When cerium-doped HfO2 in the polar Pca2_1 phase, Ce on 6.25% of cation sites ((111) layer biaxially strained by +2%, one Hf30Ce2O64 quasirandom cell, no configurational averaging) is calculated with r²SCAN+rVV10, the Bader charge of Ce (average) is 2.42 e, the Bader charge of Hf (average) is 2.73 e and the Bader charge of O (average) is -1.36 e.
When polar orthorhombic (Pca21) Hf0.5Zr0.5O2 with Ce on 6.25% of the cation sites ((111) film at 0% biaxial strain, one quasi-random Hf15Zr15Ce2O64 cell) is calculated with r²SCAN+rVV10, the Bader charge of Ce (average) is 2.41 e, the Bader charge of Hf (average) is 2.73 e, the Bader charge of Zr (average) is 2.69 e and the Bader charge of O (average) is -1.35 e.